Computed values

tetragonal perovskite PbTiO3 | BLYP | energy relative to the Pm-3m structure: -78.94 meV/atom
Fe1 Pd3 (Fm-3m) | MACE-MPA-0 (machine-learned potential) | energy relative to the Pm-3m structure: 87.59 meV/atom
Sn (Pm-3m), relaxed from R-3m | DFT (r2SCAN) (remark: doubtful) | energy relative to the Pm-3m structure: -15.32 meV/atom
Ba1 O3 Ti1 (Amm2) | DFT-PBE | energy relative to the Pm-3m structure: -14.22 meV/atom